Simulation summary

| crystal | symmetry | case | functional | remark | defect formation energy of the +2 charge state for EF at the valence band edge [eV] | defect formation energy of the 0 charge state for EF at the valence band edge [eV] | defect formation energy at mid-gap [eV] |
|---|---|---|---|---|---|---|---|
| ordered Mg0.5Zn0.5Se | P-4m2 | sulfur replacing selenium (S(Se)), ordered alloy, at the chemical-potential limit that minimizes the defect formation energy, μ_S = -0.52 eV and μ_Se = -0.07 eV referenced to the elements | r2SCAN+rVV10 with HSE06 band edges | not checked against measurements | 0.94 | 0.17 | 0.17 |